Crystal, Space group, System, Functional, Result
orthorhombic AgCuHgGeSe4, "Ama2, No. 40", -, r²SCAN, longest distance from Hg to its first shell of neighbours 2.721 Å
orthorhombic Hg4ZnSe4Te, "Imm2, No. 44", -, r²SCAN, longest distance from Hg to its first shell of neighbours 2.809 Å
Sn4Hg2S3Te3, Pm, at 1 GPa, HSE, longest distance from Hg to its first shell of neighbours 2.508 Å; change in volume -2.439 %
orthorhombic Ag2HgGeSe4, "Pmn21, No. 31", -, r²SCAN, longest distance from Hg to its first shell of neighbours 2.726 Å